| Crystal | Space group | Case | Theory | Result |
|---|---|---|---|---|
| Mn2AlGaGe2 | Imma | spins ferromagnetic | DFT-PBEsol | lattice constant a 5.467 Å; lattice constant b 5.480 Å; lattice constant c 11.53 Å; density 6.767 g/cm³; mean distance to the nearest neighbour 2.499 Å |
| monoclinic CaBaGeS4 | P21/m | - | DFT (r2SCAN) | lattice constant a 6.654 Å; lattice constant b 6.755 Å; lattice constant c 8.395 Å; density 3.495 g/cm³; mean distance to the nearest neighbour 2.418 Å; β of the conventional cell 107.7 ° |
| C18H12CuS12 | P-1 | +0.75% biaxial strain in the (010) plane | r2SCAN+D3(BJ) | lattice constant a 6.411 Å; lattice constant b 7.248 Å; lattice constant c 12.12 Å; density 2.077 g/cm³; mean distance to the nearest neighbour 1.373 Å; shortest distance from S to its first shell of neighbours 1.708 Å |
| tetragonal ZnMnLa2As2O2 | P-4m2 | - | DFT-PBEsol | lattice constant a 4.042 Å; lattice constant c 8.919 Å; density 6.607 g/cm³; mean distance to the nearest neighbour 2.437 Å |